| formula | space group | system | functional | remark | result |
|---|---|---|---|---|---|
| Sc-Zr-W compound ScZrW4 | F-43m, #216 | -2.25% equibiaxial strain in (111) | HSE06 | without LO-TO splitting | ω_max(Γ) 270 cm⁻¹ |
| Hf-Nb-Al compound Hf2Nb2Al3 | P6/mmm, #191 | - | HISS | - | DOS within ~0.2 eV of E_F 0.440 states/eV per atom |